The (11-20) surface of MnSe (space group P63/mmc) (7.5 Å film) was studied in PBEsol+DMFT (remark: not the ground state), where its largest screened d-shell local moment in the paramagnetic phase equals 4.144 μ_B and its maximum short-time (τ = 0) d-shell moment equals 4.221 μ_B.

Within PBEsol+DMFT, tetragonal Ni2Nb (space group I4/mmm, No. 139) is found to have a largest screened d-shell local moment in the paramagnetic phase of 0.101 μ_B, a maximum short-time (τ = 0) d-shell moment of 1.745 μ_B and an effective mass enhancement of 1.247.